Calculated properties

Calculations on an O atom (bonded to 1 In and 3 Zn at 2.00 to 2.20 Å) in a-InGaZnO4 at a low density of 4.75 g/cm³ (defect-free, quenched sample 3) with r²SCAN with semicore states (remark: such values missed their lab check; a learned potential made the glass) yield a quadrupole coupling C_Q of ¹⁷O of 4.56 MHz.